Calculated properties

LuMnC2 (Pnma) was studied in r²SCAN, where its shear modulus equals 97.2 GPa and its Young's modulus (Y) equals 244 GPa.